Calculated properties

Formula, Space group, System, Theory, Remark, Electron band mass [m₀]
Ge2HfTiO6, Amm2, -, LDA+U, -, 0.52
pyrite-type RuS2, Pa-3, at 9 GPa, rev-vdW-DF2, -, 0.33
TiSi2O6, C2, "+2% biaxial strain in the (100) plane, other dimensions held", r²SCAN, doubtful, 5.41
SnPb2I6, P-3m1, -, r2SCAN+rVV10, -, 0.37
Al3As2Sb, P3m1, -, PBEsol, doubtful, 0.10
InScY2N4, R3m, "+1% biaxial strain in the (11-20) plane, other dimensions held", PBE, doubtful, 0.38
SiSe2 (silicon(IV) selenide), P6222, -, LDA, -, 0.16
clinoenstatite (magnesium metasilicate), P21/c, +1.6% biaxial strain in the (010) plane, PBE+D3(BJ), -, 0.43